Calculated properties

GGA-PBE run on Sr2TiMnO6 [P4/mmm, #123] (remark: not the ground state) finished: magnetic moment per atom = 0.3 μB/atom
PBE0 run on CsCrP2Se7 [C2, #5], +1% uniaxial strain parallel to [100] finished: magnetic moment per atom = 0.3 μB/atom
PBE+D3(BJ) run on VNb3S4Se4 [P-3m1], -1% biaxial strain in the (0001) plane finished: magnetic moment per atom = 0.1 μB/atom
AM05 run on Mn5FeSn2 [Amm2, #38], at 10 GPa finished: magnetic moment per atom = 1.2 μB/atom